crystal; case; functional; remark; result
clean (001) face of ZrO2 in the monoclinic phase; etch step CF4(g) → CF3 (on 1 O and 1 Zr) + F (on 2 Zr) (CF4 breaking its C-F bond), simulation cell of 1.07 nm²; r²SCAN+rVV10; "not checked against measurements; the surface is metastable, as it has a lower form"; "activation barrier (from the adsorbed state) 1.53 eV; transition-state energy (relative to the separated reactants) 1.16 eV; reverse barrier 4.35 eV; overall barrier (largest rise from any state to a later one) 1.53 eV"
unpassivated Cu(100) surface; reaction N2H4 → NH2* + NH2* (dissociative adsorption), A = 1.01 nm² per surface cell; r²SCAN+rVV10; this method missed its lab check on barriers; "activation barrier (from the adsorbed state) 0.86 eV; transition-state energy (relative to the separated reactants) -0.36 eV; reverse barrier 2.45 eV"
2×1-reconstructed silicon (001) surface passivated with hydrogen; "reaction Ga(CH3)3(g) + H* → Ga(CH3)2* + CH4(g) (exchange with a surface group; the two bonds swap partners) at a surface Ge atom next to Ge, in-plane supercell area of 2.36 nm²"; rev-vdW-DF2//r²SCAN+rVV10; not checked against measurements; "activation barrier (from the adsorbed state) 0.80 eV; transition-state energy (relative to the separated reactants) 0.37 eV; reverse barrier (from the adsorbed products) 1.68 eV; overall barrier (largest rise from any state to a later one, desorption included) 0.80 eV"
GaN (0001) face bearing NH3 on one in four first-layer Ga atoms and NH2 on all the others; etch step *Ga + *NH2 + HI(g) → *Ga-I + NH3(g) (HI turning NH2 into NH3), surface area of 1.05 nm² per cell; HSE06-D3(BJ)//r²SCAN+rVV10; "not checked against measurements; a higher saddle may lie on the way; the polar slab has an unscreened field; the saddle covers only a later part of the step; the saddle may be that of another motion"; "activation barrier (from the start of the path) 1.13 eV; transition-state energy (relative to the separated reactants) -0.19 eV"
α-cristobalite SiO2(101) with 4.9 single silanols per nm²; "etch step (*O)2SiF2 + HCl(g) + NH3(g) → (*O)SiClF2 + *OH + NH3(g) (HCl breaking the Si-O back bond, with NH3 as the proton's relay; once the site has reacted with 1 HF), 1.63 nm² cell"; rev-vdW-DF2//r²SCAN+rVV10; "r2SCAN+rVV10 missed its lab check on barriers; a higher saddle may lie on the way; a proton is already shared or passed in the adsorbed state; the saddle covers only a later part of the step"; activation barrier (from the adsorbed state) 1.33 eV
clean monoclinic HfO2 (-111) surface; reaction AlMe2(OiPr) → AlMe(OiPr)* + Me* (dissociative adsorption), in-plane supercell area of 1.31 nm²; HSE06-D3(BJ)//r²SCAN+rVV10; "r2SCAN+rVV10 missed its lab check on barriers; a lower path may exist"; "activation barrier (from the adsorbed state) 0.58 eV; transition-state energy (relative to the separated reactants) -3.00 eV; reverse barrier 0.32 eV"
H-terminated diamond(111) with a single H on every uppermost C atom; etch step (*C)3CH + CH3(g) → (*C)3C• + CH4(g) (CH3• taking H), simulation cell of 0.88 nm²; HSE06-D3(BJ)//r²SCAN+rVV10 with a CCSD(T) cluster correction; "this method missed its lab check on barriers; semilocal DFT tends to lower or remove radicals' barriers"; "activation barrier (from the adsorbed state) 0.57 eV; transition-state energy (relative to the separated reactants) 0.47 eV; reverse barrier (from the adsorbed products) 0.78 eV"
Si(110), with one H on each top Si atom; etch step (*Si)(*SiH)2Si(NH2) + HCl(g) → (*Si)(*SiH)SiCl(NH2) + *SiH2 (HCl breaking the Si-Si chain bond), 1.25 nm² cell; rev-vdW-DF2//r²SCAN+rVV10; r2SCAN+rVV10 missed its lab check on barriers; "activation barrier (from the adsorbed state) 1.57 eV; transition-state energy (relative to the separated reactants) 1.15 eV; reverse barrier 0.38 eV"
β-Si3N4(0001) slab with 6.0 NH2 and 6.0 NH surface sites per nm²; reaction N-H* + AlHMe2 → N-AlMe2* + H2 (first ligand exchange), in-plane supercell area of 1.50 nm²; HSE06-D3(BJ)//r²SCAN+rVV10 with a CCSD(T) cluster correction; r2SCAN+rVV10 missed its lab check on barriers; "activation barrier (from the adsorbed state) 1.36 eV; transition-state energy (relative to the separated reactants) -0.32 eV; reverse barrier (from the adsorbed products) 0.94 eV"
bare Ge(001)-2×1 surface; "reaction AsCl3(g) → AsCl2* + Cl* (dissociative adsorption; the two halves go to the two atoms of one dimer) at whichever two nearby dimer atoms give the lowest path (bare Ge and bare Ge), A = 2.56 nm² per surface cell"; HSE06-D3(BJ)//r²SCAN+rVV10; r2SCAN+rVV10 missed its lab check on barriers; "activation barrier (from the adsorbed state) 0.03 eV; transition-state energy (relative to the separated reactants) -0.70 eV; reverse barrier 2.00 eV; overall barrier (largest rise from any state to a later one) 0.03 eV"
unpassivated Ta(110) surface; reaction TaCl5 → TaCl4* + Cl* (dissociative adsorption), A = 1.23 nm² per surface cell; r²SCAN+rVV10; "this method missed its lab check on barriers; no saddle was found; the barrier from the intact adsorbed state is unknown"; activation barrier (from the start of the path) 0.00 eV
H-terminated 4H-SiC(11-20); "reaction NH3(g) + H* → NH2* + H2(g) (exchange with a surface group; the two bonds swap partners) at a surface Si atom, in-plane supercell area of 1.07 nm²"; HSE06-D3(BJ)//r²SCAN+rVV10 with a CCSD(T) cluster correction; not checked against measurements; "activation barrier (from the adsorbed state) 2.47 eV; transition-state energy (relative to the separated reactants) 2.29 eV; reverse barrier (from the adsorbed products) 2.75 eV; overall barrier (largest rise from any state to a later one, desorption included) 2.47 eV"